Simulation summary

| crystal | system | theory | result |
|---|---|---|---|
| the reactant complex of the gas-phase protolysis ZrF4 + CH3CH(CH3)OH → Zr(CH3CH(CH3)O)F3 + HF | singlet | ωB97X-D3(BJ) | H–F distance (bond formed in the reaction) 2.36 Å; Mayer bond index of the H-F bond that the reaction creates 0.00 |
| reactant complex (RC) of the protolysis Rh(CH$_{3}$O)$_{2}$F$_{4}$(g) + CH$_{3}$OH(g) → Rh(CH$_{3}$O)$_{3}$F$_{3}$(g) + HF(g) | spin-3/2 state | ωB97X-D3(BJ) | H–F distance (bond formed in the reaction) 1.05 Å; Mayer bond index of the H-F bond that the reaction creates 0.65 |
| RuF₅ + CH₃OH → Ru(CH₃O)F₄ + HF TS (protolysis, gas phase) | quartet path | ωB97X-D3(BJ) | incipient H–F bond distance 1.06 Å; BO_Mayer(H–F) of the forming bond 0.64 |
| pre-reaction complex of the gas-phase protolysis MoF$_{5}$ + (CH$_{3}$)$_{3}$CNH$_{2}$ → Mo((CH$_{3}$)$_{3}$CNH)F$_{4}$ + HF | spin multiplicity 2 | ωB97X-D3(BJ) | H–F distance (bond formed in the reaction) 2.46 Å; Mayer bond index of the H-F bond that the reaction creates 0.00 |
| RhF$_{6}$ + HCOOH → Rh(HCOO)F$_{5}$ + HF TS (protolysis, gas phase) | quartet path, step 2 of 3 | ωB97X-D3(BJ) | H–F distance (bond formed in the reaction) 1.68 Å; Mayer bond index of the H-F bond that the reaction creates 0.09 |
| NbCl$_{2}$F$_{3}$ + HCl → NbCl$_{3}$F$_{2}$ + HF TS (protolysis, gas phase) | along the singlet reaction coordinate | ωB97X-D3(BJ) | incipient H–F bond distance 1.20 Å; BO_Mayer(H–F) of the forming bond 0.38 |
| reactant complex (RC) of the protolysis Nb(NH$_{2}$)$_{3}$F$_{2}$(g) + NH$_{3}$(g) → Nb(NH$_{2}$)$_{4}$F(g) + HF(g) | total electron spin 0 | ωB97X-D3(BJ) | H–F distance (bond formed in the reaction) 2.33 Å; Mayer bond index of the H-F bond that the reaction creates 0.00 |